Computed values

| Formula | Case | Method | Remark | Result |
|---|---|---|---|---|
| otherwise H-covered Si(001)-2×1 | reaction GeH3C4H9(g) → GeH2C4H9* + H* (dissociative adsorption) at neighbouring atoms of two dimers in one row (bare Si and bare Si), 2.36 nm² cell | rev-vdW-DF2//r2SCAN+rVV10 | not checked against measurements | reactant adsorption energy (negative if bound) -0.71 eV; energy of the product relative to the separated reactants -2.78 eV |
| (101) face of low cristobalite (SiO2) bearing 4.9 Cl atoms per nm² | etch step (*O)2SiCl2 + Cl2(g) → (*O)SiCl3 + *OCl (Cl2 breaking the Si-O back bond; once the site has reacted with 1 HCl), simulation cell of 1.63 nm² | r2SCAN+rVV10 | not checked against measurements | E_ads of the reactant (negative if bound) -0.28 eV; E(product) − E(separated reactants) 1.22 eV |
| β-Si3N4(0001) with 6.0 OH and 6.0 NH per nm² | etch step (*N)2(*NH)SiF + HF(g) → (*N)2SiF2···*NH2 (HF adding across the Si-N back bond (to *NH), with a neighbouring group of the surface as the proton's relay), 1.50 nm² cell | HSE06-D3(BJ)//r2SCAN+rVV10 with a CCSD(T) cluster correction | not checked against measurements; the surface is metastable, as it has a lower form | E_ads of the reactant (negative if bound) -0.56 eV |
| Ge(100)-(2×1) with SH-Ge-Ge-H dimers, all oriented the same way along the row | reaction S-H* + TiCl4 → S-TiCl3* + HCl (first ligand exchange), A = 1.28 nm² per surface cell | rev-vdW-DF2//r2SCAN+rVV10 | not checked against measurements | reactant adsorption energy (negative if bound) -0.38 eV; energy of reaction between isolated reactants and isolated products 0.27 eV; energy of reaction from isolated reactants to isolated products, at the best site identified 0.15 eV; reaction energy from separated reactants to adsorbed products, before desorption 0.29 eV; desorption energy E_des (gaseous product) -0.03 eV |
| hydroxylated bixbyite In2O3(111), with 3.4 bridging OH per nm² | reaction OH* + H2O2 → OOH* + H2O (surface group's replacement), 1.78 nm² cell | HSE06-D3(BJ)//r2SCAN+rVV10 | not checked against measurements | reactant adsorption energy (negative if bound) -1.41 eV; energy of reaction between isolated reactants and isolated products -0.32 eV; reaction energy from separated reactants to adsorbed products, before desorption -0.98 eV; desorption energy E_des (gaseous product) 0.66 eV |
| hydroxylated monoclinic HfO2(-111) with 2.3 singly coordinated (terminal) OH, 2.3 bridging OH and 2.3 H2O per nm² | reaction O-H* + AlMe2(OiPr) → O-AlMe(OiPr)* + CH4 (first ligand exchange), A = 1.31 nm² per surface cell | RPBE//r2SCAN+rVV10 | not checked against measurements; other bonds change too | reactant adsorption energy (negative if bound) -0.45 eV |